Cs₂AgF₄ [Cmce]
functional: SCAN
spin moment per Ag atom: 0.58 μB